First-principles data

monoclinic K2S4Se in C2/m by HSE06+D3 → atomic volume 26.3 Å³/atom
Pt2PdSi in Cmcm by r2SCAN → formation energy per atom -0.61 eV/atom
RhIrP in P42/mmc, (101) surface by r2SCAN → electron work function 4.84 eV
Zn4GeS6 in I-42d, (103) surface by r2SCAN (remark: may be polar) → surface formation energy 0.71 J/m²
monoclinic Na2O4SiZn in Pc, (110)-oriented surface by r2SCAN (remark: may be polar) → surface formation energy 0.83 J/m²
tetragonal SiTe2 in I-42d by r²SCAN+rVV10 → magnetic moment per atom 0.00 μB per atom
KThPt4 in F-43m by r2SCAN → crystal density 15.02 g/cc, E_coh per atom 5.70 eV/atom, D(EF) 0.761 per eV per atom
monoclinic Al4SbSiTe3 in C2/m by r²SCAN+D4 → bulk modulus B 28 GPa
triclinic Al2O5Te in P-1 by r2SCAN → high-frequency dielectric constant ε∞ 3.70, minimum optical phonon frequency at q = 0 115 cm-1, highest optical phonon frequency for q → 0 including the nonanalytic term 821 cm-1
tetragonal CaMnO4 in I4_1/amd by r²SCAN+U → modulus of rigidity 28 GPa, Young's modulus 75 GPa
tetragonal Pb2Rh in I4/mcm, (110)-oriented surface by r2SCAN → electron work function 4.02 eV
rhombohedral Cu2Ga in R3m by PBEsol → bulk modulus B 141 GPa
Nb3O4(PO4)2F in P21/c by r²SCAN+rVV10 → modulus of rigidity 58 GPa, Young's modulus 135 GPa
antiperovskite Ba3SnO in Pm-3m, face: (0 0 1) by r²SCAN+rVV10 → γ_(001) for the most stable termination 0.69 J/m²
BaMg3Al2Ge2O10F2 in C2 by HSE06 → computed Eg^dir 6.15 eV, crystal density 3.91 g/cc
tetragonal O15Sn3Ta5 in P4bm by r2SCAN → magnetic moment per atom 0.00 μB per atom
hexagonal CoNi8Sn4Te8 in P6_3/mmc by r2SCAN (remark: the magnetic order is undecided) → maximum local magnetic moment 1.91 μ_B, magnetic polarization J 0.07 T, absolute spin polarisation at the Fermi level 2 %
monoclinic AsGaO10Y4 in Cc by r2SCAN → atomic volume 14.3 Å³/atom
Pt13B2 in P-1 by r2SCAN → atomic volume 15.2 Å³/atom
Ba8Hf6O19 in P4/mmm by r2SCAN → bulk modulus B 127 GPa
monoclinic FOSc by HSE06 → computed band-gap energy 6.40 eV
KHg2AlS4 in I-42m by r²SCAN+rVV10 → magnetic moment per atom 0.00 μB per atom
KSr2LaGe2Se2S6 in P21/m by PBEsol, with faces that a learned potential relaxed and DFT didn't → E_form of a 5 nm particle from MLFF-relaxed slabs not re-relaxed in DFT -1.260 eV/atom
CuTe2O4I in Pca21 by r²SCAN+rVV10 → magnetic moment per atom 0.00 μB per atom
monoclinic GaRbS2 in C2/c, P incorporated on the S sublattice by the study of a defect (r²SCAN, against HSE06's band edges) → ΔHf of the defect at EF = E_VBM + Eg/2 in its most favorable growth limit 1.23 eV, peak position of the acceptor luminescence band 1.36 eV
triclinic Br18Cs6Pb5Tl in P-1, (111)-oriented surface by r²SCAN+rVV10 (remark: may be polar) → surface formation energy 0.27 J/m²
monoclinic CuGaO6Si2 in C2/c by HSE06 → formation energy per atom -2.28 eV/atom
SrCaMgSi2O7 in Cmm2 by r2SCAN → bulk modulus B 95 GPa
triclinic AlInLa4O20Ta4Ti in P-1 by r2SCAN → formation energy per atom -3.26 eV/atom
rhombohedral LiO3Sb in R-3 by rev-vdW-DF2 → formation energy per atom -1.75 eV/atom
trigonal As4MnNi4O26Re2Te in P3 by r²SCAN+U+rVV10 (remark: the magnetic order is undecided) → magnetic polarization J 0.03 T, energy change from FM to the most stable non-FM ordering -6 meV per magnetic atom
cubic F4Li2Zn in Fd-3m, (210)-oriented surface by r2SCAN → surface formation energy 0.69 J/m²